Calculated properties

| Formula | Space group | Case | Method | Result |
|---|---|---|---|---|
| orthorhombic N4 Sc3 V1 | Cmmm | - | r2SCAN | atomic volume 10.7 Å3/atom |
| rhombohedral Os1 Rh36 Sn23 | R3 | spin-restricted | r2SCAN | enthalpy of formation -0.29 eV atom⁻¹ |